Calculations on RuPdAs in F-43m with GGA-PBEsol yield a lowest zone-center optical phonon frequency (negative if imaginary) of 212.7 1/cm.

Calculations on HfNbCSn in P-3m1 with GGA-PBEsol yield a lowest zone-center optical phonon frequency (negative if imaginary) of 64.83 1/cm.

With GGA-PBEsol, we obtain for Zr4CoGa in P4/mcc a lowest zone-center optical phonon frequency (negative if imaginary) of 59.85 1/cm.

With PET-OMat-S (machine-learned potential), we obtain for MgSc5Se6 in C2/m a lowest zone-center optical phonon frequency (negative if imaginary) of 19.93 1/cm.

Calculations on AgZn4 in I4/mmm with GGA-PBEsol yield a lowest zone-center optical phonon frequency (negative if imaginary) of 61.76 1/cm.

With GGA-PBEsol, we obtain for ZnIn2SnSb4 in I-42m a lowest zone-center optical phonon frequency (negative if imaginary) of 38.25 1/cm.

With PET-MAD-S 1.6 (machine-learned potential), we obtain for Cs2TlSb in Imm2 a lowest zone-center optical phonon frequency (negative if imaginary) of 36.81 1/cm.

Calculations on Ru2PtNiAl4 in P4/mmm with GGA-PBEsol yield a lowest zone-center optical phonon frequency (negative if imaginary) of 83.23 1/cm.

With GGA-PBEsol, we obtain for LaIrGe2 in Cmcm a lowest zone-center optical phonon frequency (negative if imaginary) of 48.14 1/cm.

Calculations on Ti4RuPd in P4/mmm with MACE-MPA-0 (machine-learned potential) yield a lowest zone-center optical phonon frequency (negative if imaginary) of 91.68 1/cm.

With MACE-MPA-0 (machine-learned potential), we obtain for Sc4ZrNi5 in P4/mmm a lowest zone-center optical phonon frequency (negative if imaginary) of 49.63 1/cm.

With GGA-PBEsol, we obtain for LaHfAu2Ga2 in P-6m2 a lowest zone-center optical phonon frequency (negative if imaginary) of 74.70 1/cm.

Calculations on V8Mo in I4/mmm with PET-MAD-S 1.6 (machine-learned potential) yield a lowest zone-center optical phonon frequency (negative if imaginary) of 147.1 1/cm.

With GGA-PBEsol, we obtain for Au3ZnSn3 in R-3 a lowest zone-center optical phonon frequency (negative if imaginary) of 17.93 1/cm.

Calculations on Cs2Ni3Te4 in Fmmm with GGA-PBEsol yield a lowest zone-center optical phonon frequency (negative if imaginary) of 40.37 1/cm.

Calculations on MgBiO3 in R-3 with MACE-MPA-0 (machine-learned potential) yield a lowest zone-center optical phonon frequency (negative if imaginary) of 89.77 1/cm.